Calculated properties

| Crystal | System | Functional | Remark | Computed max. energy gap near EF [eV] | Computed HOMO-LUMO energy gap ΔEHL [eV] | Largest local spin magnetic moment μ_spin [μ_B] | measured |
|---|---|---|---|---|---|---|---|
| pyrite-type tin dioxide | Ir substituting for Sn, 1-in-8 replacement | DD-r²SCANH | doubtful: the run may have ended in a false, metastable or unconverged electronic or spin state | 0.807 | 0.000 | 0.661 | SnO2 (P42/mnm): band gap = 3.6 eV (n-type) |